Computed values

When randomly distributed substitutional Mg on Al sites in nickel monoaluminide [Pm-3m, No. 221] (50% of Al sites, equivalent to 25.0 per 100 total lattice sites, no thermal vibrations, isotropic average) is calculated with r²SCAN + Kubo-Greenwood on PBEsol geometries, the residual resistivity ρ0 is 9.8 uOhm cm and the residual electrical resistivity normalized by defect concentration is 0.39 μΩ cm per % of sites.
When randomly distributed substitutional Ta on Cu sites in copper [Fm-3m, No. 225] (concentration of 5.8 per 100 host sites, no thermal vibrations, isotropic average) is calculated with r²SCAN + Kubo-Greenwood on PBEsol geometries, the residual resistivity ρ0 is 85.2 uOhm cm and the residual electrical resistivity normalized by defect concentration is 15 μΩ cm per % of sites.
When site-exchange disorder in Zr3Al [Pm-3m, No. 221] (long-range order parameter S = 0.74, with 1 fully ordered and 0 fully disordered, static lattice, directionally averaged) is calculated with LDA + Kubo-Greenwood on PBEsol geometries (remark: not checked against measurements), the residual resistivity ρ0 is 113 uOhm cm.
We ran r²SCAN + Kubo-Greenwood on PBEsol geometries on randomly distributed substitutional Pd on Ru sites in ruthenium aluminide [Pm-3m, No. 221] (6% of Ru sites, equivalent to 2.8 per 100 total lattice sites, no thermal vibrations, isotropic average) and found that its residual resistivity ρ0 is 5.8 uOhm cm and its residual electrical resistivity normalized by defect concentration is 2.0 μΩ cm per % of sites.
When randomly distributed substitutional Br on Ir sites in iridium [Fm-3m, No. 225] (concentration of 5.8 per 100 host sites, no thermal vibrations, isotropic average) is calculated with LDA + Kubo-Greenwood on PBEsol geometries, the residual resistivity ρ0 is 28.1 uOhm cm and the residual electrical resistivity normalized by defect concentration is 4.9 μΩ cm per % of sites.
When randomly distributed substitutional W on Mo sites in molybdenum [Im-3m, No. 229] (concentration of 12.0 per 100 host sites, no thermal vibrations, isotropic average) is calculated with PBEsol + Kubo-Greenwood (remark: the extrapolation to zero broadening is over 20% unsure; spin-orbit coupling, which is left out, would probably raise it), the residual resistivity ρ0 is 0.67 uOhm cm and the residual electrical resistivity normalized by defect concentration is 0.056 μΩ cm per % of sites.
We ran r²SCAN + Kubo-Greenwood on PBEsol geometries on randomly distributed substitutional W on Ti sites in titanium disilicide [Fddd, No. 70] (19% of Ti sites, equivalent to 6.2 per 100 total lattice sites, no thermal vibrations, isotropic average) (remark: the extrapolation to zero broadening is over 20% unsure) and found that its residual resistivity ρ0 is 36.6 uOhm cm and its residual electrical resistivity normalized by defect concentration is 5.9 μΩ cm per % of sites.
When randomly distributed substitutional B on N sites in zirconium nitride [Fm-3m, No. 225] (24% of N sites, equivalent to 12.0 per 100 total lattice sites, no thermal vibrations, isotropic average) is calculated with PBEsol + Kubo-Greenwood, the residual resistivity ρ0 is 32.8 uOhm cm and the residual electrical resistivity normalized by defect concentration is 2.7 μΩ cm per % of sites.
When randomly distributed substitutional Co on Al sites in cobalt aluminide [Pm-3m, No. 221] (2.8 defects per 100 total sites or 6% of Al sites, initial moments parallel, no phonons, isotropic average, spin-up and spin-down conductivities summed) is calculated with PBEsol + Kubo-Greenwood (remark: the extrapolation to zero broadening is over 20% unsure; spin mixing could raise it), the residual resistivity ρ0 is 65.4 uOhm cm and the residual electrical resistivity normalized by defect concentration is 23 μΩ cm per % of sites.
When randomly placed Ti atoms on Al sites in RhAl [Pm-3m] (2.8 per 100 lattice sites, or 6% of the Al sites, atoms at rest, averaged over directions) is calculated with LDA + Kubo-Greenwood on PBEsol geometries (remark: the extrapolation to zero broadening is over 20% unsure), the residual resistivity ρ0 is 40.7 uOhm cm and the residual electrical resistivity normalized by defect concentration is 14 μΩ cm per % of sites.
We ran r²SCAN + Kubo-Greenwood on PBEsol geometries on randomly placed In atoms on Rh sites in Rh [Fm-3m] (2.9 per 100 lattice sites, atoms at rest, averaged over directions) and found that its residual resistivity ρ0 is 9.5 uOhm cm and its residual electrical resistivity normalized by defect concentration is 3.3 μΩ cm per % of sites.
We ran PBEsol + Kubo-Greenwood on randomly distributed substitutional Cl on Si sites in zirconium disilicide [Cmcm, No. 63] (9% of Si sites, equivalent to 5.9 per 100 total lattice sites, no thermal vibrations, isotropic average) and found that its residual resistivity ρ0 is 141 uOhm cm and its residual electrical resistivity normalized by defect concentration is 24 μΩ cm per % of sites.